Computed values

1. YF3(010) carrying one additional YF3 formula unit, added Y atom (originally bonded to 6 F) carrying 1 acac (the surface has 1 F fewer), 1.66 nm² cell: r2SCAN+rVV10 net Bader charge on the Y atom 2.36 e, combined Bader charge of the ligands -0.74 e, displacement of the Y atom away from the surface -0.02 angstrom, shortest bond length between the Y atom and the surface 2.12 angstrom, number of bonds still linking the Y atom to the surface 5